DFT results

Th2S3 (space group Pnma) by r2SCAN meta-GGA => mass per unit volume 7.92 g cm⁻³, energy above the convex hull of competing phases 0 meV atom⁻¹, E_coh 6.38 eV atom⁻¹, total DOS at the Fermi energy 0.43 per eV per atom [measured: density = 7.87 g/cm³ (orthorhombic)]
NiAs-type IrSb by DFT (PBEsol) => mass per unit volume 13.51 g cm⁻³, energy above the convex hull of competing phases 110 meV atom⁻¹, total DOS at the Fermi energy 0.49 per eV per atom
cubic antiperovskite Mg3SbN by r2SCAN+rVV10 => mass per unit volume 4.26 g cm⁻³, energy above the convex hull of competing phases -57 meV atom⁻¹, E_coh 3.39 eV atom⁻¹
LiCeCu2P2 (space group P-3m1, No. 164) by r2SCAN meta-GGA => mass per unit volume 5.89 g cm⁻³, energy above the convex hull of competing phases -30 meV atom⁻¹, E_coh 4.25 eV atom⁻¹, total DOS at the Fermi energy 0.26 per eV per atom
GaSiSe3 (space group P-31m, No. 162) by r2SCAN+rVV10 => mass per unit volume 4.82 g cm⁻³, energy above the convex hull of competing phases 58 meV atom⁻¹, E_coh 3.71 eV atom⁻¹
Li5Ti7O16 (space group Pnnm, No. 58) by r2SCAN meta-GGA => mass per unit volume 3.56 g cm⁻³, energy above the convex hull of competing phases -1 meV atom⁻¹, E_coh 6.15 eV atom⁻¹
byströmite (MgSb2O6) by r2SCAN meta-GGA => mass per unit volume 5.98 g cm⁻³, energy above the convex hull of competing phases -140 meV atom⁻¹, E_coh 4.57 eV atom⁻¹ [measured: density = 5.99 g/cm³ (byströmite, calculated from X-ray cell)]
Mn2Fe3 (space group C2/c, No. 15) by r2SCAN meta-GGA => mass per unit volume 6.94 g cm⁻³, energy above the convex hull of competing phases 175 meV atom⁻¹, E_coh 3.92 eV atom⁻¹, total DOS at the Fermi energy 0.56 per eV per atom
NdThCo4 (space group Pmmm, No. 47) by r2SCAN meta-GGA => mass per unit volume 9.01 g cm⁻³, energy above the convex hull of competing phases 24 meV atom⁻¹, total DOS at the Fermi energy 0.66 per eV per atom
Zn2OTe (space group I-42d, No. 122) by r2SCAN meta-GGA => mass per unit volume 6.16 g cm⁻³, energy above the convex hull of competing phases 190 meV atom⁻¹, E_coh 2.93 eV atom⁻¹
C14 Laves phase ZrFe2 by r2SCAN meta-GGA => mass per unit volume 7.49 g cm⁻³, energy above the convex hull of competing phases -78 meV atom⁻¹, E_coh 5.20 eV atom⁻¹, total DOS at the Fermi energy 0.57 per eV per atom [measured: ZrFe2 (C15 Laves, Fd-3m): density = 7614 kg/m³, or 7.614 g/cm³ (polycrystal, theoretical density from lattice constant, XRD)]
Hg2SnSe4 (space group I-4, No. 82) by r2SCAN+rVV10 => mass per unit volume 7.05 g cm⁻³, energy above the convex hull of competing phases 12 meV atom⁻¹, E_coh 2.57 eV atom⁻¹ [measured: density = 7.03 g/cm³ (thiogallate (defect chalcopyrite))]
Hf2Nb2C3 (space group C2/m) by DFT (PBEsol) => mass per unit volume 10.45 g cm⁻³, energy above the convex hull of competing phases -2 meV atom⁻¹, total DOS at the Fermi energy 0.31 per eV per atom
YCo4B (space group P6/mmm) by r2SCAN meta-GGA => mass per unit volume 7.54 g cm⁻³, energy above the convex hull of competing phases 57 meV atom⁻¹, E_coh 5.08 eV atom⁻¹, total DOS at the Fermi energy 0.57 per eV per atom
CaB2C6 (space group Cccm), no spin by r2SCAN meta-GGA => mass per unit volume 2.15 g cm⁻³, E_coh 6.90 eV atom⁻¹, total DOS at the Fermi energy 0.003 per eV per atom
Bi5CuS8 (space group C2/m, No. 12) by r2SCAN+rVV10 => mass per unit volume 6.69 g cm⁻³, energy above the convex hull of competing phases 22 meV atom⁻¹, E_coh 3.37 eV atom⁻¹
ZnAlPSe (space group Pmn21) by r2SCAN+rVV10 => mass per unit volume 3.94 g cm⁻³, energy above the convex hull of competing phases 5 meV atom⁻¹, E_coh 3.69 eV atom⁻¹
ScZr (space group P-6m2, No. 187) by r2SCAN+rVV10 => mass per unit volume 4.77 g cm⁻³, energy above the convex hull of competing phases 40 meV atom⁻¹, E_coh 5.07 eV atom⁻¹, total DOS at the Fermi energy 1.26 per eV per atom
Cu by r2SCAN+rVV10 => mass per unit volume 9.34 g cm⁻³, energy above the convex hull of competing phases 0 meV atom⁻¹, E_coh 4.13 eV atom⁻¹, total DOS at the Fermi energy 0.28 per eV per atom [measured: density = 8960 kg/m³ (at STP), cohesive energy = 3.53 eV per atom (sublimation energy)]
PbFCl-type BaIF by r2SCAN meta-GGA => mass per unit volume 5.34 g cm⁻³, energy above the convex hull of competing phases -65 meV atom⁻¹, E_coh 4.59 eV atom⁻¹ [measured: BaIF (P4/nmm): density = 5.45 g/cm³ (Eu-doped)]
IrGe32Si31 (space group P-43m, No. 215) by r2SCAN meta-GGA => mass per unit volume 4.12 g cm⁻³, energy above the convex hull of competing phases 59 meV atom⁻¹, E_coh 4.28 eV atom⁻¹, total DOS at the Fermi energy 0.12 per eV per atom
ZrMnFe (space group Amm2) by r2SCAN meta-GGA => mass per unit volume 7.15 g cm⁻³, energy above the convex hull of competing phases 43 meV atom⁻¹, E_coh 4.67 eV atom⁻¹, total DOS at the Fermi energy 0.60 per eV per atom
CoSc7Br12 (space group R-3) by r2SCAN meta-GGA => mass per unit volume 4.10 g cm⁻³, energy above the convex hull of competing phases -12 meV atom⁻¹, E_coh 4.13 eV atom⁻¹
B6As (space group R-3m, No. 166) by r2SCAN+rVV10 => mass per unit volume 3.61 g cm⁻³, energy above the convex hull of competing phases -178 meV atom⁻¹, E_coh 6.05 eV atom⁻¹ [measured: density = 3.58 g/cm³ (rhombohedral)]
Dy3Fe2Si3 (space group Cmcm, No. 63) by r2SCAN meta-GGA => mass per unit volume 7.59 g cm⁻³, energy above the convex hull of competing phases 34 meV atom⁻¹, total DOS at the Fermi energy 0.60 per eV per atom
ZrV2N (space group P4/nmm, No. 129) by r2SCAN meta-GGA => mass per unit volume 6.48 g cm⁻³, energy above the convex hull of competing phases -3 meV atom⁻¹, E_coh 5.94 eV atom⁻¹, total DOS at the Fermi energy 0.56 per eV per atom
ZrAsSe (space group Immm, No. 71) by r2SCAN meta-GGA => mass per unit volume 6.57 g cm⁻³, energy above the convex hull of competing phases -11 meV atom⁻¹, E_coh 4.97 eV atom⁻¹, total DOS at the Fermi energy 0.14 per eV per atom
Ba8Sr7Rh(O2)16 (space group P1, No. 1) by r2SCAN meta-GGA => mass per unit volume 5.14 g cm⁻³, energy above the convex hull of competing phases 89 meV atom⁻¹, E_coh 4.55 eV atom⁻¹
PdAl (space group R-3) by r2SCAN meta-GGA => mass per unit volume 7.73 g cm⁻³, energy above the convex hull of competing phases 6 meV atom⁻¹, E_coh 4.77 eV atom⁻¹, total DOS at the Fermi energy 0.21 per eV per atom [measured: density = 7.75 g/cm³ (rhombohedral, 298 K, X-ray density, X-ray diffraction)]
Pt6InSn (space group Fm-3m, No. 225) by r2SCAN meta-GGA => mass per unit volume 17.97 g cm⁻³, energy above the convex hull of competing phases -2 meV atom⁻¹, E_coh 5.39 eV atom⁻¹, total DOS at the Fermi energy 0.55 per eV per atom
Ho4In3 (space group I4/mmm, No. 139) by r2SCAN+rVV10 => mass per unit volume 9.06 g cm⁻³, energy above the convex hull of competing phases 51 meV atom⁻¹, total DOS at the Fermi energy 0.55 per eV per atom
Th6Mn23-type Zr6Fe23 by r2SCAN meta-GGA => mass per unit volume 7.50 g cm⁻³, energy above the convex hull of competing phases 5 meV atom⁻¹, E_coh 5.01 eV atom⁻¹, total DOS at the Fermi energy 0.58 per eV per atom